DFT results

formula & case & method & remark & Dy segregation energy from the middle of the slab, negative values favourable [eV per Dy] \\
\hline
vacuum-separated Hf$_{0.5}$Zr$_{0.5}$O$_2$ (101) slab containing 6 cation planes and constructed from the tetragonal structure (space group P42/nmc) & hkl referred to a 3.6×3.6×5.2 Å cell, Hf/Zr alternating planes, clean surfaces, 2 Dy substituting Hf and 1 O vacancy per 45 Å², dopants in cation layer 2 & one-shot HSE06 on r2SCAN+rVV10 orbitals and geometries & the same calculation in r2SCAN+rVV10 missed its lab check; the doped film is only metastable with the dopants in the middle; includes a rearrangement of a face with the dopants in the middle & -0.518 \\